First-principles data

La₅Mg₈Si₈ in C2/m
functional: DFT-r2SCAN
mean Bader charge (La): 1.43 e
mean Bader charge (Mg): 1.51 e
mean Bader charge (Si): -2.40 e

C13H13N3O5 in P-1
functional: r²SCAN+rVV10
mean Bader charge (C): 0.20 e
mean Bader charge (H): 0.22 e
mean Bader charge (O): -0.93 e
mean Bader charge (N): -0.27 e

UAuSb2 in P4/nmm
functional: DFT-r2SCAN
mean Bader charge (U): 1.52 e
mean Bader charge (Au): -0.59 e
mean Bader charge (Sb): -0.47 e

Rb₂Lu₂(Te₄O₁₀)(TeO₃)₂ in P1̄
functional: DFT-r2SCAN
mean Bader charge (Rb): 0.90 e
mean Bader charge (Lu): 2.27 e
mean Bader charge (Te): 2.32 e
mean Bader charge (O): -1.27 e

ReO₃Cl in P2₁/c
functional: r²SCAN+rVV10
mean Bader charge (Re): 2.79 e
mean Bader charge (O): -0.80 e
mean Bader charge (Cl): -0.38 e

Rh₄SnAs₃ in Imm2
functional: DFT-r2SCAN
mean Bader charge (Rh): -0.21 e
mean Bader charge (Sn): 0.68 e
mean Bader charge (As): 0.06 e

TaW₄Mo₅ in P4/mmm
functional: DFT-r2SCAN
mean Bader charge (Ta): 0.63 e
mean Bader charge (W): -0.07 e
mean Bader charge (Mo): -0.07 e

UPu₂S₅ in Pnma
functional: DFT-r2SCAN
mean Bader charge (U): 2.12 e
mean Bader charge (Pu): 1.82 e
mean Bader charge (S): -1.15 e

C₁₀H₁₀F₂N₆O₆ in P2₁/c
functional: r²SCAN+rVV10
mean Bader charge (C): 1.22 e
mean Bader charge (H): 0.48 e
mean Bader charge (O): -1.26 e
mean Bader charge (N): -1.34 e
mean Bader charge (F): -0.68 e

Ba8Sb3AsBr4 in R-3m
functional: r²SCAN+rVV10
mean Bader charge (Ba): 1.36 e
mean Bader charge (Sb): -1.83 e
mean Bader charge (As): -1.89 e
mean Bader charge (Br): -0.87 e

Li₄Sr₃Sb₄ in Immm
functional: r²SCAN+rVV10
mean Bader charge (Li): 0.86 e
mean Bader charge (Sr): 1.38 e
mean Bader charge (Sb): -1.89 e

Rb₃Pb₂NpTe₆ in C2/m
functional: r²SCAN+rVV10
mean Bader charge (Rb): 0.77 e
mean Bader charge (Pb): 0.79 e
mean Bader charge (Np): 1.72 e
mean Bader charge (Te): -0.94 e

Ca2AuGa3Al4 in P-4m2
functional: DFT-r2SCAN
mean Bader charge (Ca): 1.39 e
mean Bader charge (Au): -2.16 e
mean Bader charge (Ga): -1.83 e
mean Bader charge (Al): 1.21 e

Hf₈Zn₂C₃N₃ in P3̄m1
functional: DFT-r2SCAN
mean Bader charge (Hf): 1.83 e
mean Bader charge (Zn): -1.08 e
mean Bader charge (C): -2.14 e
mean Bader charge (N): -2.02 e

Ce₂InS₅ in Pbam
functional: DFT-r2SCAN
mean Bader charge (Ce): 1.95 e
mean Bader charge (In): 1.45 e
mean Bader charge (S): -1.07 e

Sr8PdAg2 in C2/m
functional: DFT-r2SCAN
mean Bader charge (Sr): 0.93 e
mean Bader charge (Pd): -2.72 e
mean Bader charge (Ag): -2.37 e

CrRhO₄ in I4₁md
functional: r²SCAN+U
mean Bader charge (Cr): 2.06 e
mean Bader charge (Rh): 1.73 e
mean Bader charge (O): -0.95 e

Zr₂AlSi in Pmmn
functional: DFT-r2SCAN
mean Bader charge (Zr): 1.23 e
mean Bader charge (Al): -0.12 e
mean Bader charge (Si): -2.35 e

MnCo₂AuN in P4/mmm
functional: DFT-r2SCAN
mean Bader charge (Mn): 1.12 e
mean Bader charge (Co): 0.64 e
mean Bader charge (Au): -0.94 e
mean Bader charge (N): -1.46 e

Pd7SnP2Te2 in I4/mmm
functional: DFT-r2SCAN
mean Bader charge (Pd): -0.17 e
mean Bader charge (Sn): 0.79 e
mean Bader charge (P): 0.07 e
mean Bader charge (Te): 0.11 e

Ca2CmNbO6 in Pc
functional: DFT-r2SCAN
mean Bader charge (Ca): 1.59 e
mean Bader charge (Cm): 2.10 e
mean Bader charge (Nb): 2.86 e
mean Bader charge (O): -1.35 e

Rb2Ca(SeO3)2 in R-3m
functional: DFT-r2SCAN
mean Bader charge (Rb): 0.88 e
mean Bader charge (Ca): 1.63 e
mean Bader charge (Se): 1.96 e
mean Bader charge (O): -1.22 e

Hf₂GaBi₃ in P4̄m2
functional: DFT-r2SCAN
mean Bader charge (Hf): 1.39 e
mean Bader charge (Ga): -0.41 e
mean Bader charge (Bi): -0.79 e

Ti₃PSe₃ in I4₁32
functional: DFT-r2SCAN
mean Bader charge (Ti): 1.59 e
mean Bader charge (P): -1.74 e
mean Bader charge (Se): -1.01 e

Sr₄Pt in Pm3̄m
functional: DFT-r2SCAN
mean Bader charge (Sr): 0.63 e
mean Bader charge (Pt): -2.52 e

ScCu₂As₂ in P3̄m1
functional: DFT-r2SCAN
mean Bader charge (Sc): 1.64 e
mean Bader charge (Cu): 0.23 e
mean Bader charge (As): -1.05 e

C₁₈H₁₈N₂S₂ in Cc
functional: r²SCAN+rVV10
mean Bader charge (C): 0.04 e
mean Bader charge (H): 0.10 e
mean Bader charge (N): -1.31 e
mean Bader charge (S): 0.06 e

Y₈Ge₃PSe₃ in R3̄m
functional: r²SCAN+rVV10
mean Bader charge (Y): 1.64 e
mean Bader charge (Ge): -2.15 e
mean Bader charge (P): -1.95 e
mean Bader charge (Se): -1.54 e

Mg4Pt2InAl in P-6m2
functional: DFT-r2SCAN
mean Bader charge (Mg): 1.53 e
mean Bader charge (Pt): -3.72 e
mean Bader charge (In): 0.01 e
mean Bader charge (Al): 1.29 e

EuNi₂P₂ in I4/mmm
functional: DFT-r2SCAN
mean Bader charge (Eu): 1.37 e
mean Bader charge (Ni): 0.03 e
mean Bader charge (P): -0.72 e

CoAgZn2 in P4/mmm
functional: DFT-r2SCAN
mean Bader charge (Co): -0.12 e
mean Bader charge (Ag): -0.23 e
mean Bader charge (Zn): 0.18 e

Ba₅SrCa₅ in P6̄m2
functional: DFT-r2SCAN
mean Bader charge (Ba): 0.62 e
mean Bader charge (Sr): -0.35 e
mean Bader charge (Ca): -0.51 e